Simulation summary

At the rev-vdW-DF2 level, CH3CH2I on Rh(111) at an initial Cp coverage of 1.9 nm⁻² (A = 1.57 nm²) shows a net Bader charge on the adsorbate of 0.14 e, a work function change on adsorption of -0.30 eV and a highest harmonic wavenumber of the adsorbate of 3037 cm-1.
At the rev-vdW-DF2 level, CH3CH2O on acac-precovered Ru(0001) (2.5 acac/nm²) (1.59 nm² cell, acac: acetylacetonate) (remark: an adsorbed state may be short-lived) shows a net Bader charge on the adsorbate of -0.52 e, a work function change on adsorption of -0.11 eV and a highest harmonic wavenumber of the adsorbate of 3018 cm-1.
At the rev-vdW-DF2 level, SiHCl3/C54-TiSi2(111) (Si termination, N(CH3)2 precoverage 3.7 nm⁻²) (A = 1.36 nm²) shows a net Bader charge on the adsorbate of -0.02 e, a work function change on adsorption of 0.22 eV and a highest harmonic wavenumber of the adsorbate of 2212 cm-1.
According to rev-vdW-DF2, CH3CHOH on N(CH3)2-precovered Mo(110) (4.5 N(CH3)2/nm²) (A = 1.12 nm²) (remark: the layer rearranges into a higher form than its reference, and a lower one may exist) has a net Bader charge on the adsorbate of -0.54 e, a work function change on adsorption of -0.13 eV and a highest harmonic wavenumber of the adsorbate of 3494 cm-1.
At the rev-vdW-DF2 level, IrCl(CO)3 on NH-precovered Ir(111) (5.8 NH/nm²) (A = 1.03 nm²) (remark: a bond is so stretched that an adsorbate may be little more than its pieces; the layer rearranges into a higher form than its reference, and a lower one may exist) shows a net Bader charge on the adsorbate of -0.58 e, a work function change on adsorption of 1.07 eV and a highest harmonic wavenumber of the adsorbate of 1995 cm-1.
According to rev-vdW-DF2, SiH2Cl2 coadsorbed with a pre-existing acetylacetonate adlayer (2.6 acac per nm²) on a Co/Si-terminated CoSi(100) slab (1.56 nm² cell, acac: acetylacetonate) (remark: it may split as it lands) has a net Bader charge on the adsorbate of -0.02 e, a work function change on adsorption of 0.37 eV and a highest harmonic wavenumber of the adsorbate of 2281 cm-1.
According to rev-vdW-DF2, Al(CH3)3_ad on the Al3Sc(111) facet terminated by both Al and Sc and already bearing N(CH3)2 at a surface density of 4.3 nm⁻² (A = 1.16 nm²) (remark: the surface itself rearranges) has a net Bader charge on the adsorbate of -0.04 e, a work function change on adsorption of 0.70 eV and a highest harmonic wavenumber of the adsorbate of 3018 cm-1.
According to rev-vdW-DF2, SiH3N(CH3)2 adsorbed on Ru/Si-terminated CsCl-type RuSi(110) precovered with 12.3 O per nm² (0.97 nm² cell) (remark: the surface itself rearranges; the layer rearranges into a lower form than its reference; an adsorbed state may be short-lived; it may split as it lands; the search may have missed a lower arrangement of the layer; may include a further rebuilding of the surface) has a net Bader charge on the adsorbate of 0.09 e, a work function change on adsorption of -0.26 eV and a highest harmonic wavenumber of the adsorbate of 3008 cm-1.
At the rev-vdW-DF2 level, atomic I adsorbed on Al-terminated RuAl(100) precovered with 13.0 O per nm² (1.07 nm² cell) (remark: the surface itself rearranges; the layer rearranges into a lower form than its reference; the layer has a lower arrangement that the search missed; may include a further rebuilding of the surface) shows a net Bader charge on the adsorbate of -0.68 e, a work function change on adsorption of 0.33 eV and a highest harmonic wavenumber of the adsorbate of 107 cm-1.
At the rev-vdW-DF2 level, H2/Al-terminated Al3Ti(110) with an H precoverage of 21.4 nm⁻² (A = 1.4 nm²) shows a net Bader charge on the adsorbate of -0.01 e, a work function change on adsorption of 0.00 eV and a highest harmonic wavenumber of the adsorbate of 4258 cm-1.
According to rev-vdW-DF2, SiH3SiH2SiH2 adsorbed on Si-terminated tetragonal WSi2(112) precovered with 4.0 N(CH3)2 per nm² (A = 1.24 nm²) has a net Bader charge on the adsorbate of -0.09 e, a work function change on adsorption of 0.32 eV and a highest harmonic wavenumber of the adsorbate of 2172 cm-1.